DFT results

Within Boltzmann equation in r2SCAN, monoclinic Mg3 S2 Se1 (C2/c, no. 15) (temperature: 300) is found to have a lattice thermal conductivity (κ<sub>xx</sub> + κ<sub>yy</sub> + κ<sub>zz</sub>)/3 at 300 K (r2SCAN, BTE) of 4.80 W/(m·K), a smallest eigenvalue of the κ<sub>L</sub> tensor at 300 K (r2SCAN-BTE) of 4.50 W/(m·K), a κ<sub>L</sub>,max/κ<sub>L</sub>,min at 300 K (r2SCAN, BTE) of 1.20 and an average frequency-normalised phonon linewidth at 300 K (Boltzmann transport, r2SCAN) of 2.20 %.